Computed values

Formula & Space group & Functional & Result \\
\hline
CaIn₂Ni₄Y & Pmm2, #25 & DFT (r2SCAN) & C44 19.3 GPa; C55 51.5 GPa; C66 72.7 GPa \\
BiSe2 & C2/m & r2SCAN+rVV10 & C11 58.8 GPa; C12 26.5 GPa; C13 15.7 GPa; C22 64.4 GPa; C23 12.9 GPa; C33 66.4 GPa \\
Ti2NbIr & Ama2 & DFT (r2SCAN) & C44 93.8 GPa; C55 56.7 GPa; C66 57.0 GPa \\
CuMoO4 & P-1 & DFT (r2SCAN) & C44 45.2 GPa; C55 32.6 GPa; C66 43.4 GPa; C14 -4.9 GPa; C15 13.3 GPa; C16 10.7 GPa \\
Li₃Pb & Fm3̄m, #225 & DFT (r2SCAN) & C11 35.4 GPa; C12 23.4 GPa; C44 33.8 GPa \\
C₅H₄MnN₂O₅ & P2₁, #4 & r2SCAN+rVV10 & C11 99.0 GPa; C12 19.7 GPa; C13 28.4 GPa; C22 27.1 GPa; C23 36.6 GPa; C33 57.1 GPa \\
Rh₅Zn₆ & Immm, #71 & DFT (r2SCAN) & C44 78.4 GPa; C55 38.8 GPa; C66 82.7 GPa \\
Ag₇Yb₂ & Cmcm, #63 & DFT (r2SCAN) & C11 128 GPa; C12 59.5 GPa; C13 53.3 GPa; C22 120 GPa; C23 52.7 GPa; C33 128 GPa \\